Calculated properties

Task: estimate the ωB97X-D3(BJ) result for the transition state of the gas-phase reaction Ru(EtCp)2 + Si(OH)(NH2)3 → Ru(OSi(NH2)3)(EtCp) + EtCpH (singlet path; second reactant: a molecular model of a silanol on nitride; surface modeled: silicon nitride; EtCpH: 1-ethylcyclopentadiene) (remark: another of the model's groups binds in the highest saddle, which may lie too low).
Answer: length of the Ru-C bond being cleaved 2.40 Å, breaking-bond Ru-C MBO 0.87, length of the H-O bond being cleaved 1.21 Å, breaking-bond H-O MBO 0.41, Ru-O distance (forming bond) 2.19 Å and Mayer bond order between the bond-forming Ru and O atoms 0.34

Q: What does ωB97X-D3(BJ) give for the transition state of the gas-phase ligand exchange Ru(C2H5)Cp(CO)2 + BH3 → RuHCp(CO)2 + BH2CH2CH3 (via the spin-singlet route)?
A: The length of the Ru-C bond being cleaved is 2.70 Å, the breaking-bond Ru-C MBO is 0.21, the length of the B-H bond being cleaved is 1.24 Å, the breaking-bond B-H MBO is 0.92, the Ru-H distance (forming bond) is 2.64 Å and the Mayer bond order between the bond-forming Ru and H atoms is 0.05.